Computed values

| crystal | space group | system | theory | result |
|---|---|---|---|---|
| NbS2F2 | P-1 | temperature: 300 | Boltzmann equation in r2SCAN+rVV10 | κl,avg (300 K, phonon BTE, r2SCAN) 13.49 W/m-K; smallest principal value of the lattice thermal conductivity tensor at 300 K from the Boltzmann transport equation with r²SCAN 1.95 W/m-K; max/min LTC anisotropy at 300 K (DFT-r2SCAN + BTE) 12.03; mean phonon Γ/ω at 300 K (r2SCAN BTE) 1.1 %; r2SCAN BTE coherent share of κ_lat at 300 K 1 % |
| LiCu3Zn2 | P-62m | - | r2SCAN meta-GGA | V/N 12 Å3/atom |